## one substitutional scandium atom on the molybdenum sublattice 2.4 Å below the hexagonal MoSi<sub>2</sub>(10-11) surface terminated by silicon
rev-vdW-DF2 results
remark: this method missed its lab check on pure metals
E<sub>sub</sub> (Sc replacing Mo, solid Sc and Mo as references): 0.41 eV
seg. energy (ref. like site at depth 4.6 Å, negative favors this site): 0.04 eV

## single Hf_Si substitutional defect in the first atomic layer of C54-TiSi<sub>2</sub>(131) with mixed Si/Ti termination, unit cell with a < b < c
BEEF-vdW on rescaled rev-vdW-DF2 geometries results
remark: the same calculation in rev-vdW-DF2 missed its lab check on pure metals
E<sub>sub</sub> (Hf replacing Si, solid Hf and Si as references): 1.20 eV
seg. energy (ref. like site at depth 4.6 Å, negative favors this site): -0.08 eV

## Ni_Ta defect at a depth of 0.9 Å in N-terminated ε-TaN(10-11)
RPBE on rescaled rev-vdW-DF2 geometries results
remark: the same calculation in rev-vdW-DF2 missed its lab check on pure metals; a host atom moved far off its site
substitutional defect formation energy E<sub>f</sub> (μ_Ni from ferromagnetic bulk Ni, μ_Ta from bulk Ta): 1.82 eV
seg. energy (ref. like site at depth 3.3 Å, negative favors this site): -1.17 eV